First-principles data

hexagonal Ba2Zn2SiIn (P-6m2) | PBEsol | softest optical mode frequency at q = 0 (negative if unstable) 47.34 cm⁻¹
orthorhombic PbHgSn2Se4 (Pmmm) | r²SCAN | electronic DOS in a window of about ±0.2 eV centered on the Fermi energy 0.131 states/eV per atom
MnIn (P4/mmm) | PBEsol (remark: without LO-TO splitting) | ω_max(Γ) 226 cm⁻¹
tetragonal Co3CuAl2 (P4mm), (001)-plane biaxial strain: +3%, cell clamped out of plane | r²SCAN (remark: without LO-TO splitting) | ω_max(Γ) 306 cm⁻¹